Simulation summary

When gaseous TaCl2(NMe2)⁺ (doublet, cation of: dichloro(dimethylamido)tantalum) is calculated with ωB97X-D3(BJ), the central atom–ligand distance d(Ta–Cl) is 2.231 Å, the Ta-N internuclear distance is 1.884 Å, the Cl-Ta-Cl bond angle is 125 ° and the Cl–Ta–N interatomic angle is 117 °.
We ran ωB97X-D3(BJ) on the reaction Ta(CH3)3Cl2(g) + SiH4(g) → Ta(SiH3)(CH3)3Cl(g) + HCl(g) and found that its internuclear separation of the reacting Ta–Cl bond in the first reactant is 2.33 Å, its Mayer's bond order for the reacting tantalum-chlorine bond in the first-listed reactant is 1.11, its net charge on the Ta atom in reactant 1 by Hirshfeld partitioning is 0.68 e, its second reactant's reacting H–Si bond length is 1.48 Å and its BO_Mayer(H–Si) of the reacting bond in reactant 2 is 0.96.